When a lone iridium (Ir) atom on free-standing pristine monolayer 1H-MoS2, lattice stretched 6% in both in-plane directions is calculated with r2SCAN+rVV10 (remark: not checked against measurements; a trap on the path costs more to leave), the barrier to pass through the sheet from where it lands is 1.02 eV.

We ran RPBE on r2SCAN+rVV10 geometries on single In atom on a freestanding 1L graphene sheet with no defects (remark: not checked against measurements) and found that its barrier to pass through the sheet from where it lands is 11.73 eV.

We ran rev-vdW-DF2 on r2SCAN+rVV10 geometries on Sb adatom on free-standing single-layer 1T-PtSe2 with a V_Pt monovacancy (remark: not checked against measurements; a trap on the path costs more to leave; from below, a trap on the path costs more to leave; the highest hop lies on one face, not in the crossing) and found that its barrier to pass through the sheet from where it lands (from above) is 0.62 eV and its barrier to pass through the sheet from where it lands (from below) is 2.35 eV.

When single Cu atom on freestanding 1H-MoS2 monolayer with one S vacancy in the top S layer is calculated with rev-vdW-DF2 on r2SCAN+rVV10 geometries (remark: not checked against measurements), the barrier to pass through the sheet from where it lands (from above) is 4.99 eV and the barrier to pass through the sheet from where it lands (from below) is 3.89 eV.

When one nickel atom on an unsupported 1H-MoS2 monolayer with two neighbouring sulfur vacancies on the upper side is calculated with HSE06+rVV10 on r2SCAN+rVV10 geometries (remark: not checked against measurements; the top is a crossing of two electronic states; assumes that the spin changes freely), the barrier to pass through the sheet from where it lands (from above) is 3.14 eV and the barrier to pass through the sheet from where it lands (from below) is 2.04 eV.

We ran RPBE on r2SCAN+rVV10 geometries on single Sn atom on free-standing graphene with a six-atom vacancy (one ring removed) whose 6 edge atoms are each terminated by one H (remark: not checked against measurements) and found that its barrier to pass through the sheet from where it lands is 1.75 eV.

When one Ti atom on a substrate-free GaSe single layer with an isolated Se vacancy in the uppermost Se plane is calculated with RPBE on r2SCAN+rVV10 geometries (remark: not checked against measurements; may not be converged; a trap on the path costs more to leave; from below, a trap on the path costs more to leave; leaving the opening costs more), the barrier to pass through the sheet from where it lands (from above) is 0.72 eV and the barrier to pass through the sheet from where it lands (from below) is 0.00 eV.

We ran r2SCAN+rVV10 on single Al atom on freestanding pristine monolayer 1T-ZrS2 (remark: not checked against measurements; may not be converged) and found that its barrier to pass through the sheet from where it lands is 2.88 eV.